First-principles data

[r2SCAN+rVV10 + harmonic transition-state theory] near-interface O dangling bond bonded to two Hf for a-HfO₂ on 1L-MoS₂, 1.2 Å into the amorphous HfO2 from interface 1, total charge 0, reaction: O-H → bare O + H on a nearby anion (remark: one path at one site in one model; only H's modes are counted; no tunnelling; not checked against measurements): forward kinetic isotope effect, k_H/k_D, at 125 °C = 3.3, forward kinetic isotope effect, k_H/k_D, at 400 °C = 2.3
[r2SCAN + harmonic transition-state theory] a regular Si-O bond near the interface of HfO2/SiO2 on Si0.75Ge0.25(001) strained to Si, 1.7 Å into the amorphous SiO2 from interface 1, the upper (001) face of Si0.75Ge0.25 against SiO2, total charge 0, reaction: among the atoms of Si-O + H2O, a step that breaks Hf-O and O-H and forms O-H and Si-O (remark: one path at one site in one model; a more direct path may be much lower; an end point may not be fully relaxed; only H's modes are counted, with one too many at the saddle; no tunnelling; not checked against measurements): forward kinetic isotope effect, k_H/k_D, at 125 °C = 2.0, forward kinetic isotope effect, k_H/k_D, at 400 °C = 1.5, reverse H/D kinetic isotope effect at 125 °C = 1.5, reverse H/D kinetic isotope effect at 400 °C = 1.2